monoclinic HfO2 (P21/c), Al on Hf's site next to Sc on Hf's site, charge -1, spin 1/2, about C1 symmetry, nucleus: Hf with 7 O at 2.04 to 2.25 Å, 6.7 Å from the atom with the most spin by PBEsol on HSE06 geometries (remark: this charge is never the stable one; the isotropic part lacks core polarization) → isotropic ¹⁷⁷Hf hyperfine coupling a 2.07 MHz, axial ¹⁷⁷Hf hyperfine coupling b (A∥ = a + 2b) 0.30 MHz